* Cr at the Rh(111)/α-quartz SiO$_2$(0001) coincidence interface with O-terminated SiO$_2$, ground-state solute site, one solute per 0.81 nm² of interface, lattice-matched at 13:4 surface cells with a 13.9° twist, SiO$_2$ strained by -1.5% and -1.5%: DFT (r2SCAN) (remark: an idealized interface, with no sites tried inside the SiO2) solute-to-nearest-O distance for the Cr solute 1.90 angstrom, solute-to-nearest-Rh distance for the Cr solute 2.43 angstrom, Bader partial charge of the Cr impurity atom 1.57 e, μ$_{Hirshfeld}$(Cr solute) 2.94 μB, chromium solute atomic volume from Voronoi analysis 11.5 Å³